Simulation summary

Q: What does r2SCAN meta-GGA give for Ir2V2Ge7Si2 (010) (space group Imm2, #44)?
A: The work function is 4.56 eV.

Q: What does r2SCAN+rVV10 give for the (001) surface of YPtSe (space group P4/nmm)?
A: The work function is 5.54 eV.